Simulation summary

Calculations on a film, in (010) orientation, of HfCo₆Zn₅ (~12 Å slab cut parallel to {110} of the cubic parent structure, with Hg occupying the outermost Zn sites) with r²SCAN (remark: doubtful) yield a work function of 4.62 eV.
Calculations on the (110) facet of V₃Ag₂ (I4/mmm, No. 139) (8.5 Å thick film) with HSE yield a calculated band gap of 0.00 eV.
Calculations on Cd₈S₅SeTe₂ (Pmm2, No. 25) with HSE yield a calculated widest gap near the Fermi level of 1.395 eV and a calculated gap between filled and empty levels of 1.395 eV.
With HSEsol, we obtain for the (001) facet of ZrCoGe (Pnma, No. 62) (10.7 Å thick film) a density of states within about 0.2 eV of the Fermi level of 0.563 states/eV per atom.
With r²SCAN, we obtain for a neutral Ni vacancy (VNi) in σ-dinickel diphosphate (calculated in a cell of 44 atoms) (remark: not the ground state) a net spin moment of the cell of 15.94 μB and a largest spin moment on one atom of 1.921 μB.
With HSE, we obtain for CoSeCl (C2/m, No. 12) a calculated band gap of 2.16 eV.
With GGA-PBEsol, we obtain for substitutional S on the Br site (SBr) in Ba₂H₃Br (P-3m1, No. 164) (1 out of 9) (remark: doubtful: the k-mesh, or the interpolation on it, may be too coarse) a net spin moment of the cell of 0.497 μB and a largest spin moment on one atom of 0.045 μB.
With optB88-vdW, we obtain for substitutional Re on the Co site (ReCo) in TaCo₂ (Fd-3m, No. 227) (1 out of 16) a density of states within about 0.4 eV of the Fermi level of 1.375 states/eV per atom, a spin polarisation near the Fermi level of -3.92 % and a largest spin moment on one atom of 0.203 μB.
With r²SCAN, we obtain for a film, in (110) orientation, of RuPtNi₂Al₂ (thickness ~8 Å, Ag replacing the outermost Al atoms) a calculated band gap of 0.00 eV.
With r²SCAN, we obtain for the (010) facet of Cs₂BaCd₂Te₄ (C2/m, No. 12) (9.4 Å thick film) a surface energy of 0.37 J/m2.
With DFT-LDA, we obtain for substitutional Bi on the Sn site (BiSn) in Y₂SnTe₄ (P-1, No. 2) (1 out of 5) (remark: doubtful: it includes the strain energy of another functional's geometry) a substitution energy of 0.53 eV.
Calculations on the (110) facet of Ba₃Ga₄Si₂ (C2/m, No. 12) (16.2 Å thick film) with r²SCAN+D3(BJ) (remark: doubtful: it includes the strain energy of another functional's geometry) yield a surface energy of 0.97 J/m2.